| Crystal | Case | Method | Lowest optical phonon at the zone centre (negative if imaginary) [cm⁻¹] |
|---|---|---|---|
| full-Heusler TiRu$_2$Ge | shear strain of +1.8% between the [110] and [001] directions | DFT (PBEsol) | 200.7 |